Crystal & System & Method & Remark & EB(Cl 2p3/2) − EB(Cl 2p3/2, Cl bonded to Ti in TiCl4 gas) [eV] & Initial-state contribution to the Cl 2p3/2 core-level shift relative to Cl bonded to Ti in gas-phase TiCl4 [eV] & Final-state relaxation contribution to the Cl 2p3/2 chemical shift from chlorine bonded to titanium in the free TiCl4 molecule [eV] \\
\hline
pristine (10-10)-oriented slab of wurtzite-phase ZnO & Cl atom (bonded to 2 Zn of the surface; Cl-surface Zn 2.25 to 2.47 Å) of the adsorbed product of the step TiCl3* → TiCl2* + Cl* (earlier: TiCl4 dissociates at its bond to Cl), coverage 0.75 per nm² & r2SCAN ΔSCF on r2SCAN+rVV10 geometries & not checked against measurements; the product may have lower forms & -1.48 & -0.33 & -1.15 \\